orthorhombic manganese cobalt rhodium arsenide Mn3CoRh2As3 [Amm2]; DFT (r2SCAN); net magnetic moment μ: 1.15 μ_B/atom
orthorhombic CrFe5Al6 intermetallic [Cmmm]; DFT (r2SCAN); net magnetic moment μ: 0.00 μ_B/atom
trigonal potassium lithium plutonium oxide K3LiPu2O9 [P-3m1]; DFT (r2SCAN); net magnetic moment μ: 0.00 μ_B/atom
tetragonal rubidium chromium hydride Rb2CrH5 [P4/mmm]; DFT (r2SCAN); net magnetic moment μ: 0.00 μ_B/atom
orthorhombic Fe2Sn intermetallic [Pnma]; DFT (r2SCAN); net magnetic moment μ: 1.75 μ_B/atom
tetragonal lanthanum europium palladium silicide LaEuPd4Si4 [P4/mmm]; DFT (r2SCAN); net magnetic moment μ: 0.00 μ_B/atom
rhombohedral barium gallium oxide Ba12Ga7O [R-3]; DFT (r2SCAN); net magnetic moment μ: 0.05 μ_B/atom
monoclinic tantalum chromium silicide TaCrSi4 [C2/m]; DFT (r2SCAN); net magnetic moment μ: 0.00 μ_B/atom
orthorhombic Y3MgAg intermetallic [Cmcm]; DFT (r2SCAN); net magnetic moment μ: 0.27 μ_B/atom
orthorhombic strontium vanadium sulfide Sr2VS4 [Pnma]; DFT (r2SCAN); net magnetic moment μ: 0.14 μ_B/atom
SrCr2(P2O7)2 [P-1]; r2SCAN+U; net magnetic moment μ: 0.29 μ_B/atom
rhombohedral Fe6Pd12Zn intermetallic [R-3]; DFT (r2SCAN); net magnetic moment μ: 1.21 μ_B/atom